Computed values

With r²SCAN, we obtain for tetragonal Ru2LaP2 (I4/mmm) a resistivity at 300 K of a square wire 8 nm wide in r2SCAN of 32.0 μΩ cm.

With r²SCAN, we obtain for La2PI (R-3m) a resistivity at 300 K of a square wire 8 nm wide in r2SCAN of 55.3 μΩ cm.

With r²SCAN, we obtain for tetragonal Ga3ZnLa (I-4m2) a resistivity at 300 K of a square wire 8 nm wide in r2SCAN of 54.9 μΩ cm.

Calculations on NiBeSi (F-43m) with r²SCAN yield a resistivity at 300 K of a square wire 8 nm wide in r2SCAN of 23.2 μΩ cm.

With r²SCAN, we obtain for Th2PbBiPo2 (P-4m2) a resistivity at 300 K of a square wire 8 nm wide in r2SCAN of 32.0 μΩ cm.

Calculations on hexagonal NbPbS2 (P-6m2) with r²SCAN yield a resistivity at 300 K of a square wire 8 nm wide in r2SCAN of 27.3 μΩ cm.

With r²SCAN, we obtain for tetragonal BaB5C (P4mm) a resistivity at 300 K of a square wire 8 nm wide in r2SCAN of 29.5 μΩ cm.

Calculations on tetragonal RhNiCa2H5 (P4/mmm) with r²SCAN yield a resistivity at 300 K of a square wire 8 nm wide in r2SCAN of 10.4 μΩ cm.